Calculated properties

| Formula | Symmetry | System | Theory | Directionally averaged lattice contribution to the thermal conductivity at 300 K (MLFF + BTE) [W/(m K)] | MLIP-BTE lattice thermal conductivity κL in the best-conducting direction at 300 K [W/(m K)] | Lowest directional lattice thermal conductivity at 300 K from the Boltzmann transport equation with a machine-learning interatomic potential [W/(m K)] | max/min LTC anisotropy at 300 K (MLIP-BTE) | Mean lattice contribution to the thermal conductivity at 300 K with all elements monoisotopic (Boltzmann equation, machine-learnt potential) [W/(m K)] | Average fractional linewidth Γ/ω at T = 300 K from the phonon BTE with an ML potential [%] |
|---|---|---|---|---|---|---|---|---|---|
| TlYTe2 | R-3m | temperature: 300 | Boltzmann equation in PET-MAD, on a structure that the potential relaxed and DFT didn't | 1.01 | 1.11 | 0.81 | 1.36 | 1.01 | 3.6 |
| Ba3Si2As4 | C2/c | temperature: 300 | Boltzmann equation in PET-MAD, on a structure that the potential relaxed and DFT didn't | 0.95 | 1.10 | 0.85 | 1.30 | 0.96 | 2.3 |